m-hafnia, S–F defect pair (S(O)–F(i)), charge 0, spin 1/2, on the O site with 3 Hf at a mean 2.08 Å, about C1 symmetry, nucleus: S with 3 O at 2.24 to 2.53 Å, 4 Hf at 2.45 to 2.64 Å and 1 F at 2.54 Å, part of the defect and with the most spin
functional: r2SCAN on HSE06 geometries
remark: this charge is never the stable one; the isotropic part lacks core polarization
isotropic hyperfine parameter a for ³³S: 48.6 MHz
anisotropic ³³S hyperfine parameter b (A∥ = a + 2b): 56.3 MHz

α-quartz SiO2 (space group P3221), S on O's site next to Zr on Si's site, charge +1, spin 1/2, about C1 symmetry, nucleus: S with 1 Si at 2.13 Å and 1 Zr at 2.75 Å, part of the defect and with the most spin
functional: PBEsol on HSE06 geometries
remark: the isotropic part lacks core polarization
isotropic hyperfine parameter a for ³³S: 17.0 MHz
anisotropic ³³S hyperfine parameter b (A∥ = a + 2b): 78.2 MHz